Calculated properties

| compound | symmetry | case | method | shortest bond length of Mn at the dislocation core in the 0 charge state [Å] | Loewdin partial charge of the manganese atom at the dislocation core, for overall defect charge 0 [e] | Hirshfeld magnetic moment of Mn at the dislocation core in charge state 0 [Bohr magnetons] | distance r from the core center, most stable site, charge state 0 [Å] | percentage excess in Voronoi volume, in the pristine core, at its preferred site in charge state 0 [%] |
|---|---|---|---|---|---|---|---|---|
| GaN | P63mc | Mn on Ga's site at the perfect basal screw dislocation, Burgers vector 1/3⟨11-20⟩, line along ⟨11-20⟩, core structure: shuffle set, in the middle of a six-membered ring, one defect per 12.7 Å of line | DFT-r2SCAN | 1.98 | 1.42 | 3.69 | 1.3 | 2.1 |